Simulation summary

scalar-relativistic CCSD(T) gives a pair of neutral Zr and Re atoms in vacuum (lowest electronic state found, classical scattering, repulsive part of the potential, vs. center-of-mass energy) (remark: not checked against measurements) a σ_m at 100 eV of 4.73 Å², a σ_m at 300 eV of 3.22 Å² and a σ_m at 1000 eV of 1.90 Å².
scalar-relativistic ωB97M-V gives a pair of neutral N and Te atoms in vacuum (lowest electronic state found, classical scattering, repulsive part of the potential, vs. center-of-mass energy) (remark: not checked against measurements) a σ_m at 100 eV of 3.11 Å², a σ_m at 300 eV of 1.79 Å², a σ_m at 1000 eV of 0.858 Å² and a σ_m at 3000 eV of 0.380 Å².
scalar-relativistic r²SCAN gives a pair of neutral Tc and Os atoms in vacuum (lowest electronic state found, classical scattering, repulsive part of the potential, vs. center-of-mass energy) (remark: not checked against measurements) a σ_m at 100 eV of 4.73 Å², a σ_m at 300 eV of 3.26 Å², a σ_m at 1000 eV of 1.96 Å² and a σ_m at 3000 eV of 1.11 Å².
scalar-relativistic r²SCAN gives a pair of neutral Ge and I atoms in vacuum (lowest electronic state found, classical scattering, repulsive part of the potential, vs. center-of-mass energy) (remark: not checked against measurements) a σ_m at 100 eV of 4.86 Å², a σ_m at 300 eV of 3.04 Å², a σ_m at 1000 eV of 1.69 Å² and a σ_m at 3000 eV of 0.884 Å².
scalar-relativistic MP2 predicts that an isolated pair of neutral Si and Pt atoms (lowest electronic state found, classical scattering by the repulsive part of the potential, by centre-of-mass energy) (remark: not checked against measurements) has a σ_m at 100 eV of 3.91 Å², a σ_m at 300 eV of 2.49 Å² and a σ_m at 1000 eV of 1.31 Å².
scalar-relativistic Hartree-Fock predicts that a pair of neutral Ta and Au atoms in vacuum (lowest electronic state found, classical scattering, repulsive part of the potential, vs. center-of-mass energy) (remark: not checked against measurements) has a σ_m at 100 eV of 5.48 Å², a σ_m at 300 eV of 3.65 Å², a σ_m at 1000 eV of 2.20 Å² and a σ_m at 3000 eV of 1.30 Å².
scalar-relativistic LDA predicts that an isolated pair of neutral As and Kr atoms (lowest electronic state found, classical scattering by the repulsive part of the potential, by centre-of-mass energy) (remark: not checked against measurements) has a σ_m at 100 eV of 4.40 Å², a σ_m at 300 eV of 2.64 Å², a σ_m at 1000 eV of 1.43 Å² and a σ_m at 3000 eV of 0.747 Å².
scalar-relativistic PBE0 predicts that a pair of neutral Mn and Cd atoms in vacuum (lowest electronic state found, classical scattering, repulsive part of the potential, vs. center-of-mass energy) (remark: not checked against measurements) has a σ_m at 100 eV of 4.36 Å², a σ_m at 300 eV of 2.61 Å², a σ_m at 1000 eV of 1.41 Å² and a σ_m at 3000 eV of 0.752 Å².
scalar-relativistic r²SCAN predicts that an isolated pair of neutral Na and Ir atoms (lowest electronic state found, classical scattering by the repulsive part of the potential, by centre-of-mass energy) (remark: not checked against measurements) has a σ_m at 100 eV of 3.59 Å², a σ_m at 300 eV of 2.19 Å², a σ_m at 1000 eV of 1.13 Å² and a σ_m at 3000 eV of 0.567 Å².
scalar-relativistic PBE0 gives an isolated pair of neutral C and Bi atoms (lowest electronic state found, classical scattering by the repulsive part of the potential, by centre-of-mass energy) (remark: not checked against measurements) a σ_m at 100 eV of 3.13 Å², a σ_m at 300 eV of 1.83 Å², a σ_m at 1000 eV of 0.900 Å² and a σ_m at 3000 eV of 0.415 Å².
scalar-relativistic CCSD(T) gives an isolated pair of neutral N and Pb atoms (lowest electronic state found, classical scattering by the repulsive part of the potential, by centre-of-mass energy) (remark: not checked against measurements) a σ_m at 100 eV of 3.20 Å², a σ_m at 300 eV of 1.91 Å², a σ_m at 1000 eV of 0.961 Å² and a σ_m at 3000 eV of 0.454 Å².
scalar-relativistic PBE0 gives an isolated pair of neutral Mn and Tc atoms (lowest electronic state found, classical scattering by the repulsive part of the potential, by centre-of-mass energy) (remark: not checked against measurements) a σ_m at 100 eV of 3.53 Å², a σ_m at 300 eV of 2.32 Å², a σ_m at 1000 eV of 1.35 Å² and a σ_m at 3000 eV of 0.711 Å².
scalar-relativistic PBE0 gives an isolated pair of neutral Be and Na atoms (lowest electronic state found, classical scattering by the repulsive part of the potential, by centre-of-mass energy) (remark: not checked against measurements) a σ_m at 100 eV of 1.34 Å², a σ_m at 300 eV of 0.656 Å², a σ_m at 1000 eV of 0.221 Å² and a σ_m at 3000 eV of 0.0694 Å².
scalar-relativistic Hartree-Fock gives a pair of neutral K and In atoms in vacuum (lowest electronic state found, classical scattering, repulsive part of the potential, vs. center-of-mass energy) (remark: not checked against measurements) a σ_m at 100 eV of 4.61 Å², a σ_m at 300 eV of 2.66 Å², a σ_m at 1000 eV of 1.39 Å² and a σ_m at 3000 eV of 0.686 Å².
scalar-relativistic Hartree-Fock gives an isolated pair of neutral Y and Hg atoms (lowest electronic state found, classical scattering by the repulsive part of the potential, by centre-of-mass energy) (remark: not checked against measurements) a σ_m at 100 eV of 5.48 Å², a σ_m at 300 eV of 3.49 Å², a σ_m at 1000 eV of 2.01 Å² and a σ_m at 3000 eV of 1.11 Å².
scalar-relativistic LDA gives a pair of neutral Xe and Tl atoms in vacuum (lowest electronic state found, classical scattering, repulsive part of the potential, vs. center-of-mass energy) (remark: not checked against measurements) a σ_m at 100 eV of 6.23 Å², a σ_m at 300 eV of 4.03 Å², a σ_m at 1000 eV of 2.35 Å² and a σ_m at 3000 eV of 1.31 Å².